First-principles data

formula	space group	system	functional	remark	result
a-Si3N4 surface bearing 4.3 NH2 groups and 4.3 NH groups per nm²	-	reaction [C2H2N3]* + Ru(EtCp)2 → EtCp* + [C2H2N3]Ru(EtCp) (Ru(EtCp)2 = bis(ethylcyclopentadienyl)ruthenium) at a full inhibitor layer of 1,2,4-triazole (bound by triazole + NH2* → C2H2N3* + NH3; 3.4 per nm²), less one molecule per cell,, 1.16 nm² cell, gas at 10 Pa	transition-state theory on HSE06-D3(BJ)//r2SCAN+rVV10	not checked against measurements; from a constrained structure, not a true saddle; its edge-sharing tetrahedra may be unusually reactive; one patch of a glass that a learned potential made; the slab has a lower form; with estimated vibrations	log10 of the rate constant of the reaction from the adsorbed state in s⁻¹ (250 °C) -43.3
diamond cubic Si	Fd-3m	Cd on Si's site, charge -1, spin 1/2, about Cs symmetry, nucleus: Si with 4 Si at 2.34 to 2.36 Å, 6.12 Å from the atom with the most spin	HSE06 hybrid DFT	sensitive to the k-mesh; the isotropic part lacks core polarization	isotropic ²⁹Si hyperfine coupling a -8.31 MHz; axial ²⁹Si hyperfine coupling b (A∥ = a + 2b) -2.84 MHz
Al2 cluster adsorbed on clean TiN(100)	-	lowest form found, unreacted with the surface	DFT (PBEsol)	the same calculation in r2SCAN+rVV10 missed its lab check	binding energy per atom against isolated adatoms (positive if bound) 0.42 eV; energy to detach one atom as an isolated adatom 0.84 eV; energy per atom relative to the bulk metal 0.58 eV; binding energy per atom against free atoms (positive if bound) 3.23 eV
alpha-ThSi2-type lanthanum disilicide	-	r2SCAN structure	r2SCAN + spin-orbit coupling + Boltzmann transport with a constant mean free path	not checked against measurements	transverse orbital magnetoresistance Δρ/ρ (averaged over three axes, with field times mean free path at 100 T nm) 2.1 %; transverse orbital magnetoresistance Δρ/ρ (averaged over three axes, with field times mean free path at 1000 T nm) 41 %; longitudinal orbital magnetoresistance Δρ/ρ (averaged over three axes, with field times mean free path at 100 T nm) 1.3 %; longitudinal orbital magnetoresistance Δρ/ρ (averaged over three axes, with field times mean free path at 1000 T nm) 25 %
Mo(110) surface with a 1/2 ML (2×1) oxygen overlayer in threefold sites	-	N atom (bonded to 5 Mo of the surface) of reacted NF3 (split into N (on Mo) and 3 × F (on Mo)), coverage 0.89 per nm²	r2SCAN ΔSCF on r2SCAN+rVV10 geometries	not checked against measurements; other products may be lower	core-level N 1s binding-energy shift (relative to N bonded to 3 F in gaseous NF3, after adding the adsorbate-free surface's work function) -11.78 eV; initial-state part of the N 1s shift (relative to N bonded to 3 F in gaseous NF3, after adding the adsorbate-free surface's work function) -6.45 eV; final-state (screening) part of the N 1s shift (relative to N bonded to 3 F in gaseous NF3, after adding the adsorbate-free surface's work function) -5.33 eV
the gas-phase dissociative electron attachment e⁻ + SbOBr3 → SbOBr2 + Br⁻	-	-	PBE0-D3(BJ)//ωB97X-D3(BJ)	not checked against measurements	thermochemical threshold energy at 0 K -1.13 eV
PH3 adsorbed on GaN(0001), with NH2 on three in four of the top Ga atoms and NH3 on the rest	-	coverage 0.95 per nm², intact	r2SCAN+rVV10	the slab has an unscreened polarization field	net Bader charge on the adsorbate 0.00 e; vacuum level shift on adsorption -0.07 eV
IGZO	P2/m	P atom occupying an O lattice site, with its cations ordered, on the O site with 3 In + 1 Zn neighbours at a mean 2.12 Å, net spin 0 μB at charge +7 and 1 μB at charge +6, in a metastable form at charge +7	r2SCAN meta-GGA	it has rearranged away from the named sites; one charge is never the lowest (negative U); an unsure charge correction; one vibration describes it poorly; one charge would lose its carrier to a band; from an extrapolated curve; such barriers missed their lab check, and real ones can be far lower	classical capture barrier from the configuration-coordinate curves (electron capture at charge +7) 0.21 eV; Marcus capture barrier (electron capture at charge +7) 0.18 eV; Marcus capture barrier (hole capture at charge +6) 0.60 eV
low-cristobalite SiO2 (101) facet terminated by single silanols at 4.9/nm²	-	surface O atom (bonded to Si, and to Mo of the adsorbate; 0.3 Å below the adsorbate-free surface's top heavy atom) beside the adsorbed product of the step O-Mo(NtBu)2(NMe2)* + H → O-Mo(NtBu)2* + HNMe2 (earlier: Mo(NtBu)2(NMe2)2 binds at O-H and loses NMe2 as HNMe2), coverage 0.61 per nm²	r2SCAN on r2SCAN+rVV10 geometries	the product may have lower forms	Bader charge of O (ground state) -1.45 e; Bader charge of O (with the core hole, counting its charge) -0.85 e
gas-phase dissociative electron attachment e⁻ + RuCpCl(CO) → RuCp(CO)⁻ + Cl	-	-	ωB97M-V//ωB97X-D3(BJ)	not checked against measurements	thermochemical threshold energy at 0 K 2.95 eV
Hf0.5Zr0.5O2:Ce (Pca2₁, Ce on 6.25% of cation sites)	-	(001) film at 0% biaxial strain, one quasi-random Hf15Zr15Ce2O64 cell	DFT (PBEsol)	not checked against measurements	lattice constant a 5.260 Å; lattice constant b 5.061 Å; lattice constant c 5.084 Å
gas-phase dissociative ionization e⁻ + Cu(OMe) → Cu⁺ + OCH3 + 2 e⁻	-	-	PBE0-D3(BJ)//ωB97X-D3(BJ)	not checked against measurements	thermochemical threshold energy at 0 K 10.22 eV